Simulation summary

bismuth ferrite (space group R3c), -0.5% (0001) biaxial strain / r2SCAN (remark: not the ground state) / net magnetization: 0.93 Bohr magnetons per atom [experimental value: BiFeO3 (perovskite): saturation moment per atom = 0.01 μB (in a saturating field, 5 K, weak ferromagnetism of canted antiferromagnet, epitaxial film, SQUID magnetometry)]
magnesium manganese selenide MgMnSe2 (space group Cm), +0.5% (001) biaxial strain / PBE / net magnetization: 1.25 Bohr magnetons per atom
intermetallic CoPdNi2 (space group Pmm2), (010) in-plane biaxial strain of +2.4%, no out-of-plane cell relaxation / PBE / net magnetization: 0.90 Bohr magnetons per atom
W2Rh3Co3 (space group Amm2) / AM05 / net magnetization: 0.10 Bohr magnetons per atom